## amorphous mixed oxide of indium, gallium and zinc in the atomic proportions 3:2:1, In atom (bonded to 6 O; 2.57 Å from the defect) at interstitial H (charge +1; as a hydroxyl; nearest metals Zn at 2.4 Å, In at 2.6 Å, Zn at 2.8 Å, Ga at 3.2 Å and Ga at 3.4 Å)
HSE06 on r2SCAN geometries results
remark: such values missed their lab check, which had only other elements; a learned potential made the glass
¹¹⁵In C_Q: 127 MHz

## CuAu-type InGaAs2, silicon-zinc pair (Si_In–Zn_Ga), In and Ga in alternate (001) planes (the real alloy is mostly random), charge 0, C1 symmetry, local vibrational mode: the highest of 3
r²SCAN results
²⁸Si→³⁰Si isotope shift of the harmonic frequency for the defect's Si atom: -10.2 1/cm

## MgO (Fm-3m), Zr on Mg's site, charge 0, spin 1, about D4h symmetry, nucleus: O with 6 Mg at 2.10 to 2.11 Å, 3.64 Å from the atom with the most spin, mean of 8 alike
HSE06 results
¹⁷O hyperfine coupling (A_xx + A_yy + A_zz)/3: -0.28 MHz
axial component of the ¹⁷O hyperfine tensor, (A∥ − A_iso)/2: -0.25 MHz
¹⁷O nuclear quadrupole coupling e²Qq/h: 0.05 MHz
spin-up minus spin-down electron count in the atom's Voronoi cell: 0.003 electrons

## bare Mo(110), band of the rock of CH3 bonded to N (the 3rd highest in wavenumber of 4 such; one mode per cell) at the reacting site after the step SiMe3(NMe2) → SiMe3* + NMe2*, 1.1 nm² cell
r2SCAN+rVV10 results
remark: not checked against measurements; the product may have lower forms
IR intensity per cell from the dynamic dipole normal to the surface: 0.0 km/mol

## short-circuited TiN(111)/Hf0.5Zr0.5O2(001)/TiN(111) capacitor with a polar Pca2_1 film and Ti-terminated electrodes, 8 cation planes thick, ordered alloy, rock-salt TiN strained to fit the film, abrupt single-domain model, polarization counted from cubic fluorite, with 1/2 F added for each outermost cation at its top interface
TASK on r2SCAN+rVV10 geometries results
remark: not checked against measurements; sensitive to spin; such voltages were far off in lab checks, mostly with the wrong sign
built-in bias from the top-minus-bottom electron barrier difference at zero electric displacement: 0.09 V

## Ti atom replacing Si at the coincident-lattice interface between tetragonal WSi2(110) and the Si-terminated (111) face of 3C-SiC, 1 solute per 0.71 nm², 4:9 surface unit cell match, twist angle 0.2°, SiC strain -1.7% and -2.5%
r²SCAN results
remark: not checked against measurements; an idealized interface, with no sites tried inside the SiC
segregation energy at the most stable site, relative to a substitutional site in bulk WSi2 (negative = favorable segregation): -1.95 eV

## inward hydrogen diffusion at Mo3Si(110) (Si-terminated), adsorbed hydrogen at 10.3 atoms per nm² (7 per cell), only the most loosely bound atom below the surface, moving from its most favorable site at most 2.15 Å deep to the most favorable one between 2.15 and 4.3 Å deep
BEEF-vdW on rescaled rev-vdW-DF2 geometries results
remark: not checked against measurements
effective barrier for the overall process, ZPE not included: 0.77 eV

## clean InN(000-1)-2×2 with In adatoms, reaction In(CH3)3(g) → In(CH3)2* + CH3* (dissociative adsorption; In(CH3)2 goes to the N rest atom and CH3 to the In adatom) at an adatom and the nearest rest atom (bare In and bare N), 1.30 nm² cell
rev-vdW-DF2//r2SCAN+rVV10 results
remark: not checked against measurements
reactant adsorption energy (negative if bound): -1.91 eV
E(product) − E(separated reactants): -2.88 eV

## ZnO, silver-nitrogen pair (Ag_Zn–N_O), charge +3, spin 1/2, about Cs symmetry, nucleus: O with 1 N at 1.23 Å, 1.23 Å from the atom with the most spin
DD-PBE0 on HSE06 geometries results
¹⁷O hyperfine coupling (A_xx + A_yy + A_zz)/3: -30.3 MHz
axial component of the ¹⁷O hyperfine tensor, (A∥ − A_iso)/2: -42.1 MHz
¹⁷O nuclear quadrupole coupling e²Qq/h: -6.62 MHz
spin-up minus spin-down electron count in the atom's Voronoi cell: 0.352 electrons

## self-trapped holes (a peroxide at charge +2) in amorphous Ga-Zn oxide (Ga:Zn = 1:5), residing within a few Å of oxygen at the upper edge of the valence band, initially bound to gallium at 1.89 Å and to zinc at 2.02, 2.08 and 2.16 Å
HSE06 results
remark: a learned potential made the glass; not checked against measurements, and a related check on crystals missed; a single hole may be bound too weakly; one site in one model; includes a lasting rearrangement of the glass; a lower form of another sort isn't counted
effective Hubbard correlation energy U of the defect: -1.84 eV

## Mo(C6H6)2/Si2Cl6/H2 thermal ALD of MoSi2 on Mo/Si-terminated tetragonal MoSi2(110), doses: 10 Pa for 2 s then 100 Pa for 10 s then 100 Pa for 10 s, with 5 s purges
a mean-field microkinetic model on RPBE//rev-vdW-DF2 (worse than guessing on published processes) results
remark: this model missed its lab check; the model has no sink for the precursor's carbon, so any that stays limits growth; some by-products' volatility is assumed; no growth of MoSi2; that may be false, as this functional puts deposition too far uphill
net growth per cycle (GPC) of Mo at 100 °C: 0.00 atoms/nm²
net growth per cycle (GPC) of Si at 100 °C: 0.00 atoms/nm²
net growth per cycle (GPC) of Mo at 200 °C: 0.00 atoms/nm²
net growth per cycle (GPC) of Si at 200 °C: 0.00 atoms/nm²
net growth per cycle (GPC) of Mo at 300 °C: 0.00 atoms/nm²
net growth per cycle (GPC) of Si at 300 °C: 0.00 atoms/nm²

## alpha-Al2O3, fluorine-hafnium pair (F_O–Hf_Al), charge 0, atom: F with 2 Al at 1.82 to 1.86 Å, 1 Hf at 2.17 Å and 1 O at 2.31 Å, part of the defect
r2SCAN ΔSCF results
remark: such values missed their lab check, which had only other elements
F 1s core-level binding energy shift relative to substitutional F on the O site in charge state +1: -1.31 eV
initial-state F 1s binding-energy shift with respect to the F_O defect with charge +1: -1.22 eV
core-hole screening contribution to the F 1s binding-energy shift with respect to substitutional F_O with charge +1: -0.09 eV

## clean Ir(111), band of the rock of NH2 bonded to two Ir (2 modes per cell) at the reacting site after the step N2H4 → NH2* + NH2* (N2H4 dissociates at its N-N bond), 1.0 nm² supercell
GGA-PBEsol results
remark: not checked against measurements; the product may have lower forms
IR intensity per cell from the dynamic dipole normal to the surface: 0.0 km/mol

## amorphous mixed oxide of indium, gallium and zinc in the atomic proportions 1:4:1, O atom (neighbours Ga at 1.84 Å (which has 4 O), Ga at 1.90 Å (5 O), Ga at 1.91 Å (3 O); 2.96 Å from the defect) at an O vacancy (charge 0; the missing O was bonded to 1 In and 2 Ga; nearest metals Ga at 1.3 Å, Ga at 1.7 Å, In at 2.5 Å, Ga at 3.1 Å and Ga at 3.4 Å)
r2SCAN with half a core hole results
remark: such values missed their lab check; a learned potential made the glass
chemical shift of the O K absorption edge onset vs. the same atom with the defect absent: -0.61 eV
shift of the intensity-weighted mean energy of the O K-edge absorption vs. the same atom with the defect absent: -0.12 eV

## bixbyite In2O3, aluminum-gallium pair (Al_In–Ga_In), charge +1, spin 1/2, on the In site with 6 O at a mean 2.18 Å and the In site with 6 O at a mean 2.19 Å, about C1 symmetry, nucleus: O with 4 In at 2.12 to 2.27 Å, 2.71 Å from the atom with the most spin
HSE06 results
integrated p spin density inside the atomic PAW sphere: 0.054 electrons

## an extra Ag atom in organosilicate glass (SiCOH) with two methyl groups to three Si, charge +1, mean over cells
HSE06 on r2SCAN geometries results
remark: not checked against measurements; the glass is a bond-switching model
ΔE‡ for 10 Å migration from the lowest-energy site: 0.64 eV

## Si3N4 on the polar faces of Al0.25Ga0.75N, N dangling bond (backed by two Si and one Ga) (charge -1; 1.3 Å into the amorphous Si3N4 from the interface at the metal face (0001) of Al0.25Ga0.75N; nearest its centre are N at 0.0 Å, Si at 1.7 Å and Si at 1.8 Å) in a stack
PBEsol on HSE06 geometries results
remark: atoms' shifts narrowly missed their lab check; one small model of the interface
initial-state shift in the 2p binding energy of one silicon atom caused by the defect centered 3.5 Å away: -0.50 eV
initial-state shift in the 2p binding energy of one silicon atom caused by the defect centered 3.6 Å away: -0.54 eV

## amorphous Al2O3 film on amorphous InGa3Zn2O8, Al atom (bonded to 3 O at 1.74 to 1.77 Å and 1 N at 1.81 Å; bonded to the added N; 0.3 Å into the amorphous InGa3Zn2O8 from the interface) at an O vacancy with added NH (charge 0; 0.6 Å into the amorphous Al2O3 from the interface) in a stack
r2SCAN ΔSCF on HSE06 geometries results
remark: atoms' shifts narrowly missed their lab check; one small model of the interface; includes a wider rearrangement of the stack; the frozen core made Al's shifts 12% off in test molecules; includes this model's interface dipole
Al 2p core-electron binding energy shift (ΔCEBE), zeroed at the interior average of the amorphous Al2O3 film without the defect: -0.78 eV

## amorphous In-Zn oxide (In:Zn = 1:3), In atom (bonded to 6 O; 3.81 Å from the defect) at an O vacancy (charge 0; the missing O was bonded to 1 In and 3 Zn; nearest metals Zn at 1.6 Å, Zn at 1.8 Å, Zn at 1.8 Å, In at 2.6 Å and Zn at 3.1 Å)
LAK on r2SCAN geometries results
remark: such values missed their lab check, which had only other elements; a learned potential made the glass
¹¹⁵In C_Q: 195 MHz

## clean Cu(100), ordered monolayer of the alcohol C10H5F17O (R-OH → RO* + ½ H2, R = 1H,1H,2H,2H-perfluorodecyl), grafting density 3.16 molecules/nm², 1 per simulation cell
rev-vdW-DF2 results
remark: this kind of calculation missed its lab check; such tilts were far too large
angle between the chain axis and the surface normal: 41 °

## a single In adatom at a B step (with a triangular microfacet) of Hf(0001)
transition-state theory on r2SCAN+rVV10 with PBEsol's prefactor results
remark: this method missed its lab check on barriers; the slab's magnetism may be an artefact
step-down hop rate per path at 25 °C: 0.039 s⁻¹
step-down hop rate per path at 100 °C: 21 s⁻¹
step-down hop rate per path at 250 °C: 28000 s⁻¹
step-down hop rate per path at 400 °C: 1.5e+06 s⁻¹

## (2×1)-reconstructed Si(100) surface with each dimer atom capped by one F, Si atom (in H2ISi; bonded to 2 H and I, and to F of the surface) of reacted SiH2I2 (split into FH2ISi (with F from the slab, with no bond to the surface) and I (on Si)), surface concentration Γ = 0.85 nm⁻²
r2SCAN ΔSCF on r2SCAN+rVV10 geometries results
remark: its lab check passed, but had no case like this; other products may be lower
BE(Si 2p3/2) relative to E_vac of the surface prior to adsorption (single-line experimental calibration): 107.94 eV
Si 2p3/2 core-level shift with respect to the substrate line: 2.40 eV
Si 2p3/2 initial-state shift vs. the substrate line: 0.48 eV
final-state (screening) contribution to the Si 2p3/2 binding energy shift from the substrate line: 1.92 eV

## amorphous mixed oxide of indium, gallium and zinc in the atomic proportions 1:3:2, O atom (neighbours Ga at 1.93 Å (which has 5 O), In at 2.11 Å (5 O), Ga at 2.15 Å (5 O); 2.47 Å from the defect) at an O vacancy with one H 4.2 Å away (charge 0; as H on metal; the missing O was bonded to 2 In and 1 Ga; the metals nearest to the vacant site are Ga at 1.9 Å, Zn at 1.9 Å, Zn at 2.3 Å, In at 3.1 Å and Ga at 3.8 Å)
LAK on r2SCAN geometries results
remark: not checked against measurements; a learned potential made the glass; this form is never the stable one in HSE06
contact hyperfine parameter for O-17: -27.4 MHz
smallest-magnitude principal value of the ¹⁷O hyperfine tensor: -21.8 MHz
intermediate-magnitude principal value of the ¹⁷O hyperfine tensor: -22.1 MHz
principal value of A(¹⁷O) with the largest magnitude: -38.4 MHz

## AlN, strontium dopant on an aluminum site (Sr_Al), charge 0, spin 1/2, about Cs symmetry, nucleus: Al with 4 N at 1.87 to 1.90 Å, 3.19 Å from the atom with the most spin
PBEsol on HSE06 geometries results
²⁷Al quadrupolar coupling constant: 2.11 MHz
spin-up minus spin-down electron count in the atom's Voronoi cell: 0.000 electrons